DFT results

With DFT-LDA, we obtain for a CdGeO3(11-20) slab (space group R-3c) (5.3 Å thick) an electron affinity of 5.2 eV.